Crystal  System  Method  Remark  Initial-state In 1s core-level shift (CLS) from the mean In binding energy in the defect-free film [eV]  In 1s binding energy shift in the initial-state approximation, relative to the same atom without the defect [eV]
amorphous InGaZnO4 of low density (5.24 g/cm³)  In atom (bonded to 5 O; 3.52 Å from the defect) at interstitial H (charge -1; as H on metal; nearest metals Ga at 1.6 Å, Zn at 1.7 Å, In at 3.3 Å, Ga at 3.4 Å and In at 3.4 Å)  r²SCAN  not checked against measurements; a learned potential made the glass; usually not the lowest form at this charge; without the cell's charged background, about 0.2 eV higher per unit of positive charge; with the core hole its sign may differ  0.13  -0.01